DFT results

r²SCAN on HSE06 geometries gives Mo on Al's site in wurtzite AlN (P63mc) (charge -1, spin 2, about C1 symmetry, nucleus: N with 3 Al at 1.86 Å and 1 Mo at 2.12 Å, 2.12 Å from the atom with the most spin) (remark: in a test radical the isotropic part was over 25% off the all-electron value) an isotropic ¹⁴N hfcc of -0.07 MHz and a ¹⁴N anisotropic hyperfine constant b (A∥ = a + 2b) of -0.75 MHz.